Simulation summary

Compound & Functional & Remark & Result \\
\hline
the reaction Al(CH3)3* → Al(CH3)2* + CH3* on Cu(111) & harmonic transition-state theory on optB88-vdW//rev-vdW-DF2 & the same calculation in rev-vdW-DF2 missed its lab check on barriers; only an estimate, as no saddle converged & log10 of the forward rate constant in s⁻¹ (200 °C) 9.9; log10 of the forward rate constant in s⁻¹ (300 °C) 10.5; log10 of the forward rate constant in s⁻¹ (400 °C) 10.8; log10 of the backward rate constant in s⁻¹ (300 °C, per site at unit coverages) 11.5; log10 of the reaction probability per collision from the gas (300 °C) 0.0 \\
the gas-phase dissociation WCl5(NEtMe)⁺ → WCl5 + NEtMe⁺ (rearranged) & ωB97M-V//ωB97X-D3(BJ) & not checked against measurements; the ion is at best metastable & dissociation energy at 0 K -1.55 eV \\